r2SCAN meta-GGA predicts that Ho₅Tl₃ [I4/mcm, no. 140] has a mass per unit volume of 10.74 g/cm^3, an energy relative to competing phases of 7 meV atom⁻¹ and a N(E_F) of 0.42 per eV per atom.
r2SCAN meta-GGA gives Mg₃Fe₉Cr₄O₂₄ [P1, no. 1] a mass per unit volume of 4.92 g/cm^3, an energy relative to competing phases of 62 meV atom⁻¹, a cohesive energy per atom of 5.23 eV per atom and a N(E_F) of 0.23 per eV per atom.